3C-SiC:OV⁰ with side C/C/C and strain (%) = (−1.2, −1.2, −1.2) by ΔSCF r2SCAN → zero-phonon line 1.090 eV